Simulation summary

ordered SrHf₀.₅Zr₀.₅O₃ (Cm, No. 8) / PBEsol / mean electronic relative permittivity 4.018 / long-wavelength refractive index (mean over directions) 2.005
ordered MgSi₀.₅Ge₀.₅Sb₂ (I4̄, No. 82) / AM05 (remark: doubtful) / mean electronic relative permittivity 15.13 / long-wavelength refractive index (mean over directions) 3.889